Calculated properties

A neutral Ir vacancy (V_Ir) (4-fold site) in Y2Ir3PtSi4 [#115] (30-atom cell, from the pure elements) was studied in LDA (remark: doubtful: it includes the strain energy of another functional's geometry), where its formation energy equals 2.2 eV.
CaLa2Pt2 [P4/mbm] was studied in r2SCAN+SOC (remark: doubtful: it includes the strain energy of another functional's geometry), where its formation energy equals -1.0 eV per atom.
Within HSE06, a neutral Al vacancy (site 1 of 4) in Mo3Cu4Al4 [Cm] (33-atom cell, from the pure elements) (remark: doubtful: it includes the strain energy of another functional's geometry) is found to have a formation energy of 2.7 eV.
Ta2RuFe3 [#194] was studied in HSE12, where its calculated band gap equals 0.0 eV.
Cd incorporated on the Al sublattice (Cd_Al) (site 1 of 2) in ordered In0.75Al0.25As [#6] (1 in 4) was studied in PBEsol (remark: doubtful), where its substitution energy equals 1.1 eV.
Within PBEsol, Mg incorporated on the Zn sublattice (Mg_Zn) in Sr-hardystonite (Sr2ZnSi2O7) (1 in 4) is found to have a substitution energy of -2.6 eV.
Mg2Rh5AlB2 [#127] was studied in r2SCAN, where its formation energy equals -0.8 eV per atom.
The (100) surface of Ni2CuIn [I-4m2] (5.6 Å film) was studied in HSE06 (remark: doubtful: it includes the strain energy of another functional's geometry), where its surface energy equals 1.6 J/m².
Neutral antisite Hf on the Zn sublattice (Hf_Zn) (site 3 of 4) in HfZr2NbZn8 [#8] (36-atom cell, from the pure elements) was studied in vdW-DF3-opt2 (remark: doubtful: it includes the strain energy of another functional's geometry), where its formation energy equals 0.6 eV.
a half-Heusler ZrPdGe(110) slab (10.8 Å film) was studied in mTASK, where its ionization potential equals 3.3 eV.
a Pt3AuZn2(110) slab [#123] (10.1 Å film) was studied in r2SCAN+SOC, where its surface energy equals 1.6 J/m².
Within r2SCAN, a Ra2LuMoO6(110) slab [#225] (8.9 Å film) is found to have a work function of 2.8 eV.
A neutral native Y interstitial (Y_i) in YRuIn5 [#123] (28-atom cell) was studied in PBEsol, where its density of states within about 0.4 eV of the Fermi level equals 0.412 states/eV per atom.
Se incorporated on the As sublattice (Se_As) (site 5 of 6) in ordered GaP0.25As0.75 [#6] (1 in 12) was studied in r2SCAN+rVV10+SOC (remark: doubtful: it includes the strain energy of another functional's geometry), where its substitution energy equals 0.7 eV.
Si incorporated on the In sublattice (Si_In) in Hf4In2BN [#164] (1 in 8) was studied in r2SCAN, where its density of states within about 0.4 eV of the Fermi level equals 0.352 states/eV per atom.
Na incorporated on the Ca sublattice (Na_Ca) in Sr2CaAu [#63] (1 in 6) was studied in PBEsol, where its density of states within about 0.4 eV of the Fermi level equals 0.905 states/eV per atom.
Within HSE12s, a Ba2CaFeO6(110) slab [#225] (5.8 Å film) (remark: doubtful: this k-mesh is coarse for a metal) is found to have an electron affinity of 3.8 eV.
Within HSE12, a neutral Hf vacancy (V_Hf) (site 2 of 4) in a sheet of ordered HfS1.75Se0.25 (36-atom cell) (remark: doubtful) is found to have an electron affinity of 6.7 eV.
Within vdW-DF-cx, Te incorporated on the Br sublattice (Te_Br) in Cs2PdI2Br4 [#139] (1 in 16) (remark: doubtful: it includes the strain energy of another functional's geometry) is found to have a substitution energy of 1.6 eV.
RbMgSb [#129] was studied in HSEsol+SOC, where its mean electron effective mass equals 0.28 electron masses.
Within PBEsol, the (10-10) surface of BaPd2Au [R-3m] (4.0 Å film) is found to have a surface energy of 1.1 J/m².
a Hf4NiGe4(110) slab [#12] (13.8 Å film) was studied in r2SCAN, where its work function equals 4.5 eV.
Ta incorporated on the W sublattice (Ta_W) (site 2 of 3) in W3MoCrN5 [#156] (1 in 12) was studied in r2SCAN, where its substitution energy equals -2.4 eV.
Within r2SCAN, a neutral Rh vacancy in Rh4Zn2SnSi [P4/mmm] (32-atom cell) is found to have a mean outward shift of the defect site's first shell of neighbours of -0.030 Å and a largest shift of a host atom of 0.195 Å.
The (001) surface of CsBH4 [F-43m] (3.6 Å film) was studied in PBEsol, where its electron affinity equals 1.0 eV.
O substituting for N in HgCoC4N4Se4 [P1] (1 in 8) was studied in r2SCAN, where its lattice constant a equals 4.840 Å, its lattice constant b equals 8.361 Å, its lattice constant c equals 8.334 Å, its mean distance from the doped site to its nearest neighbour equals 1.159 Å and its change in volume per atom equals -0.203 %.
Within PBEsol, GaBAl3N5 [#8] is found to have a calculated band gap of 2.9 eV.
A neutral In vacancy (V_In) (site 1 of 2) in Mg12PtIn3 [#123] (32-atom cell) was studied in r2SCAN-L, where its density of states within about 0.4 eV of the Fermi level equals 0.427 states/eV per atom.
a BaIn4Bi2(100) slab [#136] (9.1 Å film) was studied in LDA (remark: doubtful), where its density of states within about 0.2 eV of the Fermi level equals 0.356 states/eV per atom.
Within r2SCAN, a Zr4SnC2Sb(11-20) slab [#187] (8.4 Å film) is found to have a surface energy of 1.8 J/m².
Within r2SCAN+rVV10, Ir incorporated on the Pt sublattice (Ir_Pt) (11-fold site) in Pt5SnP [#123] (1 in 20) is found to have a substitution energy of 0.1 eV.
SnSi7GeC [Cm] was studied in mBEEF, where its density of states within about 0.4 eV of the Fermi level equals 0.080 states/eV per atom.